crystal & symmetry & case & functional & remark & theoretical band gap [eV] & measured \\
\hline
Te2W & - & 2D form, bilayer, parallel stacking, Te above a hollow site & HSE & - & 1.6 & - \\
ZrS2 & - & sheet, two layers, turned 180°, S over a deeper S & LDA & - & 0.9 & - \\
PtAu & P4/mmm & 1 + 1 superlattice & r²SCAN & - & 0.0 & Au0.5Pt0.5 (alloy): band gap 0 eV (metallic, no gap) \\
Co2Fe2N & P4/mmm, no. 123 & - & r²SCAN & - & 0.0 & - \\
WS2 & P63/mmc & - & GFN1-xTB (tight binding) & - & 1.8 & band gap 1.4 eV (bulk, indirect) \\
BrHf2IN2 & - & 2D form, two monolayers stacked with a 180° twist, iodine above hafnium & HSE06@PBE & - & 1.5 & - \\
S2Sn & - & 2D form, 2L, θ = 180°, S atop S & HSEsol & - & 2.2 & - \\
BiSbSeTe2 & - & 2D form & HSE & - & 1.1 & - \\
Co3Mn & Pmm2, no. 25 & - & GGA-PBE & doubtful & 0.0 & - \\
CdSe2Te2Zn3 & P3m1, no. 156 & - & GGA-PBE & doubtful: so small a gap may close between the k-points & 0.0 & - \\
MoS2 & - & 2D form, two monolayers stacked with a 180° twist, sulfur above molybdenum & LDA & - & 1.2 & - \\
Y2Te2Se & - & sheet, two layers, turned 180°, Te over Y & r2SCAN+D3(BJ)-ATM & - & 1.3 & - \\
Bi2S3 & - & 2D form & HSE06+D3(BJ) & - & 1.8 & - \\
MoSeTe & P-6m2, no. 187 & - & optB88-vdW & - & 0.5 & - \\
Mg6SSe5 & Cm, no. 8 & - & HSE06@PBE & - & 3.6 & - \\
BiSbS3 & - & sheet, two layers, turned 180°, S over S & r2SCAN+D3(BJ) & - & 1.0 & - \\
In2NaSr & Fm-3m, no. 225 & - & GGA-PBE & - & 0.0 & - \\
GaSbSe2Te & - & 2D form, 2L, θ = 180°, Se atop Se & LDA & - & 0.0 & - \\
MoNbNi6 & P21/m, no. 11 & superlattice, 2/2 stacking & PW91 & - & 0.0 & - \\
rock salt PbSe & Fm-3m, no. 225 & - & PW91 & - & 0.4 & band gap 0.26 eV (halite, 298 K) \\
GeSeSnTe & Pm, no. 6 & - & HSE & - & 0.5 & - \\
Al2SeS & - & sheet, two layers, parallel, Se over a hollow & HSEsol & - & 2.4 & - \\
BeBrCl & Pban, no. 50 & superlattice, 2/2 stacking & PBE+D3(BJ) & - & 5.6 & - \\
GaSe & - & 2D form, two monolayers stacked with a 180° twist, selenium over hollow sites & LAK & - & 2.2 & - \\
GaN & - & - & GLLB-SC & - & 2.9 & band gap 3.44 eV (hexagonal, 298 K) \\
InTe & - & sheet & HSE03 & - & 2.1 & - \\
Pb2SSe2Sn2Te & P4/mmm, no. 123 & superlattice, 3/3 stacking & HSE & - & 0.0 & - \\
Cd3HgSSeTe2 & P3m1, no. 156 & superlattice, 2/2 stacking & GGA-PBEsol & - & 0.0 & - \\
AlInP2 & Pmc21, no. 26 & - & GGA-PBEsol & - & 1.4 & Al0.5In0.5P (alloy, F-43m): smallest direct gap 2.61 eV (film, 6e+17 carriers per cm³, p-type cladding layer in laser structure, photoreflectance) \\
CoCu2Ni2Rh & Pmm2, no. 25 & superlattice, 2/2 stacking & LDA & - & 0.0 & - \\
GeMgN4SiSn & Cm, no. 8 & superlattice, 1/1 stacking & HSE06@PBE & - & 1.7 & - \\